Simulation summary

- the reaction dmpd* + O* → CH3C(CH)CHC(CH2)CH3* + OH* on Ru(10-15), dmpd: 2,4-dimethylpentadienyl: RPBE//rev-vdW-DF2 Ea relative to separately adsorbed reactants 1.86 eV